DFT results

formula  symmetry  case  theory  EA [eV]
YScSb2  -  thin (001)-oriented layer, about 8 Å thick ({110} on the underlying cubic axes), with P for the outermost Sb  rMS-RPBEl  3.19
K2ZnF4  I4/mmm  (001) surface, 13.0 Å film  GGA-PBEsol  1.10
Sc2V3O8  C2/m  (100) surface, 5.0 Å film  r²SCAN  1.13
CdZn2Te3  Cmc21  (100) surface, 19.7 Å film  r²SCAN  3.56
RbAgO2  C2/c  (100) surface, 16.3 Å film  GGA-PBEsol  4.51
(100)-oriented SrCuSF surface  #129  5.8 Å film  GGA-PBEsol  2.66
AgGaP2S6  #5  nanosheet, 2 layers  N12-SX  4.05
(010)-oriented PbSbO2I surface  #11  10.6 Å film  AM05  3.12
(001)-oriented InNiO3 surface  #62  5.1 Å film  r²SCAN  5.92
(11-20)-oriented ScAlN2 surface  #156  8.3 Å film  GGA-PBEsol  2.17
Hf3S3Se2Te  -  neutral S-on-Se antisite in a sheet, 36-atom cell  DFT-LDA  5.16
(11-20)-oriented LiAuH2 surface  #166  4.7 Å film  optB86b-vdW  3.51
(100)-oriented InGaSSe surface  #31  5.8 Å film  DFT-LDA  5.13
(010)-oriented Ga2AlAs3 surface  #9  10.4 Å film  GGA-PBEsol  3.89
(100)-oriented In2GaAl2Sb5 surface  #119  6.7 Å film  HSEsol  4.49
(100)-oriented BaSrCdPBi surface  #36  4.6 Å film  vdW-DF-cx  2.39